DFT results

Ba6Mg2In (space group Fmmm, #69) by SG4 -> calculated band gap 0.00 eV
ScPd2Cu (space group I4/mmm, #139) by MACE-MPA-0 (machine-learned potential) (remark: without LO-TO splitting) -> highest Γ-point phonon frequency 206 cm⁻¹
Ni9Sn2Sb (space group I4/mmm, #139), neutral Sn vacancy, 48-atom cell, μi = μi(pure element) by GGA-PBEsol -> E_form 3.11 eV
Sr2IrPt3Al4 (space group P-4m2, #115) by r²SCAN -> lattice parameter a 4.329 angstrom, c 10.35 angstrom
Pd3AuZn(001) (space group C2/c, #15), 9.0 Å thick film by r²SCAN -> surface energy γ 1.25 J m⁻²
Ca2ZnNAs (space group P21/m), (010) surface, 5.7 Å film by r²SCAN -> ionization potential 3.94 eV
infinite-layer LaNiO2, O-site Cl, on 1 of 16 sublattice sites by PBEsol+DMFT -> maximum long-time d-shell magnetic moment in the paramagnetic phase 0.890 μ_B, largest instantaneous d-shell magnetic moment 1.089 μ_B
KAsS3 (space group P1, #1), S-site Cl (2-fold site), on 1 of 18 sublattice sites by PBEsol0 -> calculated widest gap in the density of states around EF 1.762 eV, calculated ε(lowest unoccupied) − ε(highest occupied) 1.740 eV, net spin magnetization integrated over the cell 1 μ_B, highest spin moment of any atom 0.224 μ_B
SrLaTi2O6 (space group Pmn21, #31), O-site N (site 3 of 4), on 1 of 24 sublattice sites by HISS -> density of electronic states g(E) within roughly 0.4 eV on either side of the Fermi level 0.216 states/eV per atom
Pt4Cu3Al (space group C2/m, #12) by PET-OMat-S (machine-learned potential) -> elastic stiffness coefficient c44 92.31 GPa, VRH Poisson's ratio 0.353, polycrystalline longitudinal sound velocity 4.275 km s⁻¹, isotropic aggregate VS 2.040 km s⁻¹, Debye temperature derived from elastic moduli 284.0 K
Y4TeSSe4 (space group Cm) by PBEsol0 (remark: doubtful: it includes the strain energy of another functional's geometry) -> ΔE_mix vs. C2/m Y2SSe2 and C2/m Y2TeSe2 -1.835 meV/atom
ThAu2In, (110) film, about 12 Å thick, with Ag for the outermost Au by BEEF-vdW -> workfunction 4.03 eV